Calculated properties

- diffusion of the Si vacancy along the (112)[1-10] symmetric tilt grain boundary in C11b WSi2: GGA-PBEsol (remark: not checked against measurements) diffusion barrier along [1-10] 1.34 eV, diffusion barrier along [11-1] 1.88 eV, lowest-direction migration energy relative to bulk 0.67 eV, migration barrier in the easiest direction minus the bulk's, plus the segregation energy -0.71 eV
- TaN (P-6m2, #187), migration of the Sn interstitial: PBEsol on r2SCAN geometries (remark: not checked against measurements; a lower path may be missing) Em in the (001) plane 4.22 eV, upper limit on the migration energy for diffusion in all three dimensions 4.83 eV, formation energy of the highest transition state for Sn migration, referenced to bulk Sn 18.93 eV, migration barrier for purely interstitial diffusion, without occupying a host lattice site 2.62 eV
- Ru2Al3 (I4/mmm, #139), Ca diffusing by the vacancy mechanism, replacing ruthenium, with a ruthenium-site vacancy as its partner: RPBE on r2SCAN geometries (remark: not checked against measurements; activation energies built on it missed their lab check) Em in the (001) plane 3.43 eV, upper limit on the migration energy for diffusion in all three dimensions 8.56 eV, energy of the highest solute–vacancy exchange transition state above the lowest-energy solute–vacancy pair 3.43 eV
- IrAl (Pm-3m, #221), Al vacancy migration, host-atom diffusion: PBEsol on r2SCAN geometries (remark: not checked against measurements; an upper bound; activation energies built on it missed their lab check) migration energy for three-dimensional diffusion 2.40 eV
- Mo3Si (Pm-3n, #223), Na diffusing by the vacancy mechanism, replacing molybdenum, with a molybdenum-site vacancy as its partner: optB86b-vdW on r2SCAN geometries (remark: not checked against measurements; activation energies built on it missed their lab check) diffusion barrier along [010] 3.38 eV, upper limit on the migration energy for diffusion in all three dimensions 3.61 eV, energy of the highest solute–vacancy exchange transition state above the lowest-energy solute–vacancy pair 3.38 eV
- diffusion of the pair of substitutional B and a vacancy on Si sites along the (011) twin boundary in MnP-type NiSi: r²SCAN (remark: not checked against measurements) diffusion barrier along [100] 1.17 eV, diffusion barrier along [01-1] 1.05 eV, lowest-direction migration energy relative to bulk 0.18 eV, migration barrier in the easiest direction minus the bulk's, plus the segregation energy -0.26 eV
- ScAl (Pm-3m, #221), Mn diffusing by the vacancy mechanism, replacing scandium, with a scandium-site vacancy as its partner: optB86b-vdW on r2SCAN geometries (remark: not checked against measurements; the whole cell distorts, so it may depend on the cell's size; an upper bound; activation energies built on it missed their lab check) migration energy for three-dimensional diffusion 1.62 eV, energy of the highest solute–vacancy exchange transition state above the lowest-energy solute–vacancy pair 1.39 eV
- diffusion of the pair of substitutional As and a vacancy on Si sites along the Σ9 (221)[1-10] symmetric tilt grain boundary in diamond-cubic Si, charge state 0: GGA-PBEsol (remark: not checked against measurements) diffusion barrier along [11-4] 1.41 eV
- bromellite (BeO), Be-vacancy-assisted migration of Be-site Ga, path: the lowest for long-range travel within one plane, charge -1: GGA-PBEsol (remark: not checked against measurements) migration barrier Em 1.78 eV
- NbC (Fm-3m), Ge migration by the vacancy mechanism, on Nb's site, paired with a vacancy of Nb: RPBE on r2SCAN geometries (remark: not checked against measurements; the ideal crystal is unstable in this method; activation energies built on it missed their lab check) migration energy for three-dimensional diffusion 4.00 eV, energy of the highest solute–vacancy exchange transition state above the lowest-energy solute–vacancy pair 1.20 eV
- NbSi2 (P6222), Be migration by the vacancy mechanism, on Si's site, paired with a vacancy of Si: PBEsol on r2SCAN geometries (remark: not checked against measurements; activation energies built on it missed their lab check) Em in the (001) plane 0.89 eV, upper limit on the migration energy for diffusion in all three dimensions 1.08 eV, energy of the highest solute–vacancy exchange transition state above the lowest-energy solute–vacancy pair 0.89 eV
- cubic BAs (F-43m), S migration by the interstitial mechanism, path: the lowest for long-range travel, charge 0: GGA-PBEsol (remark: an unconfirmed saddle; not checked against measurements) migration barrier Em 0.99 eV, pressure derivative of the migration barrier, dE_m/dP 2.7 Å³, rate of change of the diffusion barrier with equibiaxial tensile strain in the (001) plane, lowest value over orientations -49 meV/%, strain derivative of the migration barrier for biaxial strain in the (001) plane (tensile positive), maximum over orientations -7 meV/%, min. dE_m/dε over orientations (uniaxial stress ∥ [110], tensile ε > 0) -149 meV/%, highest change in migration barrier per unit tensile strain over all orientations, uniaxial stress along [110] 142 meV/%
- IrSi (Pnma), Au migration by the interstitial mechanism, axes b < a < c: PBEsol on r2SCAN geometries (remark: not checked against measurements) diffusion barrier along [010] 1.37 eV, migration energy for three-dimensional diffusion 2.25 eV, formation energy of the highest transition state for Au migration, referenced to bulk Au 4.13 eV, energy cost of the true interstitial over the most stable form, where it replaces a host atom on its site 0.98 eV, migration barrier for purely interstitial diffusion, without occupying a host lattice site 2.41 eV
- A-type La2O3, migration of the Ca interstitial, path: the lowest for long-range travel within one plane, charge +2: HSE (remark: not checked against measurements) migration barrier Em 1.49 eV, pressure derivative of the migration barrier, dE_m/dP 18.3 Å³, dE_m/dε for in-plane biaxial strain, (001) plane (ε > 0 in tension) 207 meV/%, min. dE_m/dε over orientations (uniaxial stress ∥ [100], tensile ε > 0) 1 meV/%, highest change in migration barrier per unit tensile strain over all orientations, uniaxial stress along [100] 64 meV/%
- RuTi (Pm-3m, #221), Zn diffusing by the vacancy mechanism, replacing ruthenium, with a ruthenium-site vacancy as its partner: RPBE on r2SCAN geometries (remark: not checked against measurements; an upper bound; activation energies built on it missed their lab check) migration energy for three-dimensional diffusion 3.84 eV, energy of the highest solute–vacancy exchange transition state above the lowest-energy solute–vacancy pair 3.14 eV
- ZrB2 (P6/mmm), Ti migration by the interstitial mechanism: optB86b-vdW on r2SCAN geometries (remark: not checked against measurements; a lower path may be missing) Em in the (001) plane 0.77 eV, migration energy for three-dimensional diffusion 0.90 eV